At the r²SCAN level, NbSe₅ [#63] shows a mass per unit volume of 5.15 g cm⁻³, an energy above the convex hull of competing phases of 71 meV atom⁻¹, a cohesive energy per atom of 3.66 eV per atom and a Fermi-level density of states of 0.24 per eV per atom. At the r²SCAN level, Ca₆Al₇O₁₆F [#122] shows a formation energy of -3.37 eV per atom. According to r2SCAN, for the best-conducting or the mean polarisation, YRhGe₂ [#71] (remark: above a zero of ε1 at 1.33 eV that is too damped to count) has a lowest plasmon resonance energy (max-conductivity or avg. polarization) of 17.12 eV. According to r2SCAN+U, MnSb₄O₁₂ [#1] has a bulk elastic modulus of 126 GPa.